DFT results

Si(001)-(2×1) surface terminated with hydrogen except at the reaction site, band of the umbrella of SiH3 bonded to Si (mixed with the umbrella of SiH3 bonded to Ge; one mode per cell) at the reacting site after the step Si2H6(g) → SiH3* + SiH3* (at the two atoms of one dimer (bare Si and bare Ge)), cell area 2.4 nm² by rev-vdW-DF2 (remark: the product may have lower forms) -> harmonic wavenumber 840 cm-1
adsorbate-free Mo(110), Si atom (in Cl3Si; bonded to 3 Cl, and to 2 Mo of the surface) of the adsorbed product of the step SiCl4 → SiCl3* + Cl*, adsorbed at an areal density of 0.89/nm² by r²SCAN ΔSCF on r²SCAN+rVV10 geometries (remark: not checked against measurements; the product may have lower forms) -> core-level Si 2p3/2 binding-energy shift (relative to Si bonded to 4 Cl in gaseous SiCl4, after adding the adsorbate-free surface's work function) -4.38 eV, initial-state part of the Si 2p3/2 shift (relative to Si bonded to 4 Cl in gaseous SiCl4, after adding the adsorbate-free surface's work function) -1.21 eV, final-state (screening) part of the Si 2p3/2 shift (relative to Si bonded to 4 Cl in gaseous SiCl4, after adding the adsorbate-free surface's work function) -3.17 eV
an isolated pair of neutral Te and Bi atoms, lowest electronic state found, the interaction energy over the bare nuclei's repulsion by scalar-relativistic r²SCAN (remark: not checked against measurements; lacks spin-orbit coupling, which matters here) -> screening function (2 Å apart) 0.000131, screening function (2.2 Å apart) -9.24e-06, screening function (2.4 Å apart) -7.86e-05
reaction Ru(Me-amd)(CO)* → Ru(CO)* + Me-amd* on Ru(10-11), Me-amd: N,N'-dimethylacetamidinate by harmonic transition-state theory on RPBE//rev-vdW-DF2 (remark: close to its periodic image, so may depend on the cell's size) -> log10 of the forward rate constant in s⁻¹ (200 °C) 13.0, log10 of the forward rate constant in s⁻¹ (300 °C) 13.1, log10 of the forward rate constant in s⁻¹ (400 °C) 13.1